With PBEsol, we obtain for HgZnSSe [No. 160] a bulk modulus of 62 GPa.
Calculations on KInBr3 [No. 148] with r2SCAN yield a bulk modulus of 16 GPa.
With r2SCAN, we obtain for Sr2RhCdN [No. 123] a bulk modulus of 66 GPa.
With r2SCAN, we obtain for Ca2Ir4ZnSn3 [No. 115] a bulk modulus of 122 GPa.